DFT results

## Ti2Au3Ag (space group P4mm)
PBEsol results
remark: without LO-TO splitting
highest Γ-point phonon frequency: 259 cm-1

## HfRu2B2 (space group I4/mmm), at 4 GPa
PBEsol results
remark: without LO-TO splitting
highest Γ-point phonon frequency: 589 cm-1

## SrPt2Cu3 (space group P6/mmm)
HSE06 results
remark: without LO-TO splitting
highest Γ-point phonon frequency: 224 cm-1

## PtNi3O6 (space group R3), +1% biaxial strain in the (0001) plane
r2SCAN results
remark: without LO-TO splitting
highest Γ-point phonon frequency: 624 cm-1

## Pt2NiGa (space group P4/mmm), +6.75% shear strain between [001] and [100]
MACE-MPA-0 (machine-learned potential) results
remark: without LO-TO splitting
highest Γ-point phonon frequency: 226 cm-1

## Ni3Co4Ge2 (space group P-3m1)
PBEsol results
remark: without LO-TO splitting
highest Γ-point phonon frequency: 291 cm-1

## Cd2ZnSSe2 (space group P3m1)
MACE-MPA-0 (machine-learned potential) results
remark: without LO-TO splitting
highest Γ-point phonon frequency: 279 cm-1

## RbCdP (space group P4/nmm)
optPBE-vdW results
remark: without LO-TO splitting
highest Γ-point phonon frequency: 233 cm-1

## In2Al2AsSb3 (space group P-4m2)
PBEsol results
remark: without LO-TO splitting
highest Γ-point phonon frequency: 326 cm-1

## NaSr2LaSe4 (space group P2/m), -1.5% biaxial strain in the (001) plane
r2SCAN results
remark: without LO-TO splitting
highest Γ-point phonon frequency: 184 cm-1

## B19 MoRh
PET-OMAD-S (machine-learned potential) results
remark: without LO-TO splitting
highest Γ-point phonon frequency: 211 cm-1

## AgGaSeTe (space group Cc), at 1.5 GPa
r2SCAN results
remark: without LO-TO splitting
highest Γ-point phonon frequency: 239 cm-1